First-principles data

bare Co(0001) surface, C atom (in C3H9Si; bonded to 3 H and Si; one of 3 alike) of the adsorbed product of the step SiHMe3 → SiMe3* + H*, coverage 1.19 × 10¹⁴ cm⁻² by r2SCAN+rVV10 (remark: the product may have lower forms) -> shortest bond length C-H 1.09 Å, longest bond length C-H 1.10 Å, bond length C-Si 1.90 Å, height above the adsorbate-free surface's top heavy atom 3.0 Å
bixbyite diindium trioxide, Ag on the In site, In site in a shell of 6 O, mean radius 2.19 Å, charge states +1 and 0 with net moments of 1 μB and 0 μB respectively, the +1 state being metastable by DD-r2SCAN + one-dimensional multiphonon theory with HSE06 coupling (remark: the host also self-traps holes; such values missed their lab check badly, and real capture can be far faster) -> direct multiphonon capture cross-section at 300 K (hole capture at charge 0) 2.5e-16 cm²
rutile tin(IV) oxide in P42/mnm, Cr on the Sn site, charge -1, spin 3/2, about D2h symmetry, nucleus: O with 1 Cr at 2.02 Å and 2 Sn at 2.03 to 2.04 Å, 2.02 Å from the atom with the most spin, mean of 4 alike by PBEsol on HSE06 geometries (remark: not a gapped ground state in this method) -> isotropic ¹⁷O hyperfine coupling a 0.34 MHz, axial ¹⁷O hyperfine coupling b (A∥ = a + 2b) -1.30 MHz, quadrupole coupling eQVzz/h of ¹⁷O 5.97 MHz, net spin on the atom (in its Voronoi cell) 0.018 electrons
a-InZnO (In:Zn = 1:3), Zn atom (bonded to 3 O and 1 H; to 4 O without the defect; 1.84 Å from the defect) at an O vacancy holding one H (charge +1; as H on metal; the missing O was bonded to 2 In and 2 Zn; nearest metals Zn at 1.9 Å, Zn at 2.2 Å, In at 2.4 Å, In at 2.4 Å and Zn at 3.1 Å) by r2SCAN meta-GGA (remark: not checked against measurements; a learned potential made the glass; without the cell's charged background, about 0.2 eV higher per unit of positive charge; with the core hole its sign may differ) -> initial-state Zn 1s binding-energy shift (relative to its element's mean in the defect-free film) 0.85 eV, initial-state Zn 1s binding-energy shift (relative to the same atom without the defect) 0.59 eV
copper in Fm-3m, random distribution of Br on the Cu sublattice, 2.9 defects per 100 lattice sites, static lattice, directionally averaged by LDA + Kubo-Greenwood on PBEsol geometries -> residual resistivity 21.8 μΩ cm, residual resistivity per defect concentration 7.6 μΩ cm per % of sites
a shorted capacitor of polar (Pca21) ZrO2 (111) between Ru(0001) electrodes, 6 cation planes thick, hcp Ru strained to fit the film, abrupt single-domain model, polarization counted from cubic fluorite, with 1/2 O added for each outermost cation at its top interface, polarized toward the top interface by RPBE on r2SCAN+rVV10 geometries (remark: not checked against measurements) -> out-of-plane electric field in the film (negative if it opposes the polarization) 3.2 MV/cm
intermediate of the gas-phase reaction Mo(N(CH3)2)4 + cyclo[NHSiH2NHSiH2] → Mo(NHSiH2NHSiH2N(CH3)2)(N(CH3)2)3, singlet, whose only reacting bonds are the old Mo-N and the old Si-N and the new Si-N, off the path; second reactant: a molecular model of a silazane ring of two Si; surface modeled: silicon nitride by ωB97X-D3(BJ) -> Mo-Si distance (additional bond between the two reactants) 2.70 Å, Mo-Si Mayer bond order (additional bond between the two reactants) 0.27, Mo-H distance (additional bond between the two reactants) 1.87 Å, Mo-H Mayer bond order (additional bond between the two reactants) 0.46, total Hirshfeld charge on the first reactant's atoms 0.14 e
added sulfur atom in amorphous WSi2, averaged over supercells, half-occupancy condition for the most stable site with an ideal triplet S2 gas by RPBE on rescaled r2SCAN geometries (remark: not checked against measurements; a most stable site has a host atom moved to another place, and a lower one may have been missed; a learned potential made the glass) -> log10 of the gas pressure in bar (25 °C) -3.5, log10 of the gas pressure in bar (100 °C) -0.7, log10 of the gas pressure in bar (400 °C) 4.0
OsAl in Pm-3m, antisite disorder, long-range order parameter 0.75, where 1 is ordered and 0 random, begun with parallel moments by DFT (PBEsol) (remark: relaxed without spin) -> mean size of an atom's magnetic moment 0.01 μB, largest size of an atom's magnetic moment 0.93 μB
bare Al(111) surface, surface Al atom (bonded to 9 Al, and to W of the adsorbate; level with the adsorbate-free surface's top heavy atom; one of 2 alike) beside the adsorbed product of the step WCl5 → WCl4* + Cl*, coverage 0.91 × 10¹⁴ cm⁻² by PBEsol ΔSCF on r2SCAN+rVV10 geometries (remark: its lab check passed, but had no case like this; the product may have lower forms) -> core-level Al 2p3/2 binding energy (from the Fermi level, calibrated to one measured line) 72.51 eV, core-level Al 2p3/2 binding-energy shift (relative to the substrate's own line) -0.13 eV
zinc-blende InP in F-43m, Sc migration by the vacancy mechanism, path: the lowest for long-range travel, on In's site, paired with a vacancy of In, charge -3 by DFT (PBEsol) (remark: a rival form or path lies close; the same calculation in r2SCAN missed its lab check) -> migration volume (positive if pressure raises the barrier) 1.9 Å³, slope of the migration barrier with tensile biaxial strain in the (001) plane (minimum over orientations) -45 meV/%, slope of the migration barrier with tensile biaxial strain in the (001) plane (maximum over orientations) 57 meV/%, slope of the migration barrier with tensile strain under uniaxial stress along [110] (minimum over orientations) -27 meV/%, slope of the migration barrier with tensile strain under uniaxial stress along [110] (maximum over orientations) 54 meV/%
amorphous HfSiO4, reaction Si-O + H2S → Si-SH + H-O of one molecule with one Si-O bond, at one 1.61 Å bond picked for a low transition state and for a low product, with the attacked Si bonded to 4 O, and the leaving O to 1 Si and 1 Hf at an angle of 137° to the bond by rev-vdW-DF2 on r2SCAN+rVV10 geometries (remark: the same calculation in r2SCAN+rVV10 missed its lab check on reaction energies; a learned potential made the glass; other bonds change too; the search is unsure in glasses with a metal; the attacked bond doesn't fully break) -> reaction energy (from the free gas and the empty glass, negative if favourable) -0.27 eV